{"formula": "B in a substitutional position at the Σ5 (210)[001] symmetric tilt grain boundary of diamond-type Si", "case": "in charge state -1, with 0.99 nm² of boundary area per solute atom", "xc": "DD-PBE0", "remark": "not checked against measurements; no finite-size charge correction", "solute binding energy at the most stable site relative to a substitutional site in bulk Si, negative if bound [eV]": -0.16}